DFT results

Compound  Case  Functional  Remark  Distance from the attacked Mg to the leaving O [Å]  Distance from the attacked Mg to the molecule's N [Å]  Distance from the molecule's N to the transferred H [Å]  Distance from the leaving O to the transferred H [Å]
amorphous MgSiO3  reaction Mg-O + NH3 → Mg-NH2 + H-O of one molecule with one Mg-O bond, at one 2.19 Å bond picked as typical, with the attacked Mg bonded to 6 O, and the leaving O to 1 Si and 3 Mg at angles of 90°, 90° and 99° to the bond, with the molecule beside it, before it reacts  r2SCAN+rVV10  a learned potential made the glass; other bonds change too  2.21  3.51  1.02  4.15